Compound, Symmetry, System, Theory, Remark, Result
cubic tungstic oxide, -, uniaxial strain ∥ [001]: +0.8%, SevenNet-l3i5 (machine-learned potential), -, lowest zone-centre optic mode frequency (negative when imaginary) -177.0 cm^-1
CuInIr4O8, "F-43m, no. 216", uniaxial strain ∥ [110]: +1.2%, DFT-PBE, -, average DOS within approximately ±0.4 eV of the Fermi level 0.317 states/eV per atom; strain energy per atom 0.500 meV/atom; stress along the uniaxial loading direction (positive for tension) 1.179 GPa
TiPd, Pm-3m, on the lattice of HfPd, MACE-MPA-0 (machine-learned potential), -, B0 73 GPa
K2NiO2, "I4/mmm, no. 139", biaxially strained by -1.2% in the (001) plane, DFT-PBEsol, -, lowest zone-centre optic mode frequency (negative when imaginary) 92.17 cm^-1
RuMnO4, Pmmm, -3% biaxial strain in the (001) plane, DFT-PBEsol, -, atomic volume 9 Å³/atom
TaMoCuAl5, "P4/mmm, no. 123", -, DFT-PBEsol, -, average DOS within approximately ±0.2 eV of the Fermi level 0.423 states/eV per atom; VRH shear modulus G 94.47 GPa; Young's modulus E in the Hill approximation 233.3 GPa; elastic tensor component C11 229.0 GPa; elastic tensor component C12 147.8 GPa; elastic tensor component C13 73.46 GPa
Pt3Ir5Si8, Cm, -, DFT-PBE, -, atomic volume 15 Å³/atom
Na6Cl5Br, Cmmm, "-1.5% biaxial strain in the (010) plane, other dimensions held", DFT-PBE, doubtful, mh* (harmonic average over directions) 1.319 mₑ
MgCd, Fd-3m, on the lattice of LiCd, DFT-PBEsol, -, calculated VBM–CBM gap 0.0 eV
ordered Ta0.5Nb0.5Ru, "P4mm, no. 99", -, DFT-PBEsol, -, lowest zone-centre optic mode frequency (negative when imaginary) 26.66 cm^-1
Ba2SnTiO6, "P4/mmm, no. 123", uniaxial strain ∥ [100]: +3%, r2SCAN+rVV10, -, calculated direct band gap 2.288 eV
RuIr, R-3m, -, LAK, -, average DOS within approximately ±0.2 eV of the Fermi level 0.917 states/eV per atom; mean carrier speed at the Fermi energy 6.914 10⁵ m/s
cubic perovskite strontium zirconium oxide, -, -, PET-OMat-S (machine-learned potential), -, longitudinal acoustic velocity (polycrystalline average) 7.232 km s⁻¹; polycrystalline transverse sound velocity 4.143 km s⁻¹; Debye temperature from elastic wave velocities 561.5 K
InAlS3, "R-3, no. 148", -, DFT-r2SCAN, -, calculated density 4.024 g cm⁻³; avg. NN distance rNN 2.429 Å; a-axis lattice constant 6.296 Å; unit-cell edge length c 17.16 Å; S-site bond length averaged over the 3 nearest neighbours 2.460 Å
Y2Pt2AsSb, "R3m, no. 160", -, MACE-MPA-0 (machine-learned potential), -, VRH shear modulus G 32.70 GPa; Young's modulus E in the Hill approximation 88.86 GPa; elastic tensor component C11 154.6 GPa; elastic tensor component C12 83.32 GPa; elastic tensor component C13 75.93 GPa; elastic tensor component C33 163.4 GPa
TaW2O8, "Cmmm, no. 65", -, CHGNet 0.3.0 (machine-learned potential), without LO-TO splitting, maximum zone-center phonon frequency (no LO-TO splitting) 877 cm^-1
GeBi2STe3, "Imm2, no. 44", -, mBJ, -, calculated VBM–CBM gap 0.2 eV
ordered In0.5Al0.5Sb, "P3m1, no. 156", biaxially strained by +1.2% in the (0001) plane, DFT-PBE, -, strain energy per atom 2.778 meV/atom; average of the two in-plane principal stresses (tension taken as positive) 1.095 GPa
A-gadolinium(III) oxide, -, "+1% biaxial strain in (0001), no Poisson relaxation", rigid-ion Morse (force field), -, strain energy per atom 2.603 meV/atom; average of the two in-plane principal stresses (tension taken as positive) 2.698 GPa
ordered AlAs0.5Sb0.5, "P-4m2, no. 115", -, TPSS, -, calculated direct band gap 0.815 eV
ScAl3O6, "R3, no. 146", -, DFT-PBE, doubtful, mh* (harmonic average over directions) 1.044 mₑ
carborundum, "R-3m, no. 166", -, GFN1-xTB (tight binding), -, lowest zone-centre optic mode frequency (negative when imaginary) 202.2 cm^-1
ordered Na0.5Li0.5Ge, "C2, no. 5", -, DFT-PBE, -, "calculated density 3.455 g cm⁻³; avg. NN distance rNN 2.679 Å; a-axis lattice constant 10.10 Å; unit-cell parameter b 5.175 Å; unit-cell edge length c 9.754 Å; ∠(a, c) of the conventional cell 97.61 deg"
Sb2SeTe2, -, "2D sheet, +3% uniaxial strain along the shortest lattice vector", DFT-PBE, -, ionisation energy 5.0 eV